Simulation summary

* bare Co(0001), tricarbonyl(trimethylenemethane)ruthenium adsorbed on a full inhibitor layer of butylphosphonic acid (bound by BuPO3H2 → PC4H10O3* + ½ H2; 5.4 per nm²), less one molecule per cell,, 1.47 nm² cell: r²SCAN+rVV10 d_min(H_molecule–H_inhibitor) 2.22 Å, height of the precursor Ru atom above the topmost heavy atom of the undisturbed layer 1.8 Å, net molecular charge in the adsorbed state (Bader partitioning) -0.01 e
* bare molybdenum(110), bis(ethylbenzene)molybdenum adsorbed on a full inhibitor layer of butylphosphonic acid (bound by BuPO3H2 → PC4H10O3* + ½ H2; 5.9 per nm²), less one molecule per cell,, 1.54 nm² of surface per supercell: r²SCAN+rVV10 (remark: the reference layer relaxed to a lower form) d_min(H_molecule–H_inhibitor) 2.30 Å
* TiN(100) (clean surface), dicarbonyl(cyclopentadienyl)(ethyl)ruthenium adsorbed on a full inhibitor layer of acetylacetone (enol) (bound by Hacac → C5H7O2* + ½ H2; 3.4 per nm²), 1.78 nm² of surface per supercell: r²SCAN+rVV10 (remark: its electronic state is in doubt) d_min(H_molecule–H_inhibitor) 2.13 Å, height of the precursor Ru atom above the topmost heavy atom of the undisturbed layer 3.3 Å, net molecular charge in the adsorbed state (Bader partitioning) -0.02 e
* bare copper(100), tetrakis(dimethylamido)hafnium adsorbed on a full inhibitor layer of butanethiol (bound by BuSH → C4H9S* + ½ H2; 5.9 per nm²), less one molecule per cell,, 1.01 nm² of surface per supercell: r²SCAN+rVV10 (remark: the reference layer relaxed to a lower form) d_min(H_molecule–H_inhibitor) 2.16 Å, height of the precursor Hf atom above the topmost heavy atom of the undisturbed layer 2.9 Å, net molecular charge in the adsorbed state (Bader partitioning) 0.01 e